First-principles data

Compound, Case, Theory, Remark, Result
bare monoclinic HfO2(001), "etch step (*F)3(*O)2(*OH)HfF → the surface without it + HfF4(g) (HfF4 leaving; once the site has reacted with 4 HF), 1.06 nm² cell", r²SCAN+rVV10, "not checked against measurements; the surface is metastable, as it has a lower form", reaction energy with the separated products as the final state 3.83 eV; reaction energy of the product desorption step 2.82 eV
reaction Rh(CH2CHCHCH2)(Cp)* + O* → Rh(Cp)* + CH2CHCHCH2O* on Rh(111), -, rev-vdW-DF2, this method puts whole depositions too far uphill, energy of reaction with all species adsorbed separately 0.06 eV